Computed values

At the r2SCAN+rVV10 level, CH4 on Ge(100)-(2×1) with each dimer atom capped by a single H (molecular adsorption, coverage 0.78 nm⁻²) shows a nearest nonbonded approach of adsorbate H to surface Ge of 3.39 Å and a largest C-H bond length change, adsorbed minus free molecule of 0.002 Å.